Simulation summary

r2SCAN run on TaRu2Ge (I4/mmm), (100) surface, 6.2 Å film finished: work function = 4.50 eV
HSE06 run on calcium zinc gallium silicide CaZn₂GaSi, (100) thin film, about 8 Å thick (on the ordered crystal's own axes), with Sr for the outermost Ca finished: work function = 3.71 eV
r2SCAN run on intermetallic Mg₄Pt₂Ga₃, (100) thin film, about 14 Å thick (on the ordered crystal's own axes) finished: work function = 3.13 eV
HSEsol run on UIr3 (Pm-3m), (111) surface, 6.9 Å film finished: work function = 4.38 eV
HISS run on TaCo4Ga3 (I4/mmm), (100) surface, 8.2 Å film (remark: doubtful) finished: work function = 4.48 eV
PBEsol run on (110) half-Heusler YbPtSb surface, 4.6 Å film finished: work function = 3.34 eV
SOGGA run on (110) cubic intermetallic NbW₂Mo surface (Fm3̄m), 11.2 Å film finished: work function = 4.62 eV
PBEsol run on (110) cubic intermetallic GdHg surface (Pm3̄m), 15.7 Å film finished: work function = 3.45 eV
OFR2 run on (010) monoclinic intermetallic Au₂SnBi₂ surface (P2₁/m), 8.6 Å film finished: work function = 4.09 eV
r2SCAN+SOC run on (001) orthorhombic intermetallic CaLa₂Zn surface (Immm), 18.4 Å film finished: work function = 2.54 eV
LDA run on CrAl12 (Im-3), (001) surface, 3.7 Å film finished: work function = 3.96 eV
SG4 run on (010) monoclinic zirconium cobalt silicide ZrCoSi surface (P2₁/m), 7.5 Å film finished: work function = 4.14 eV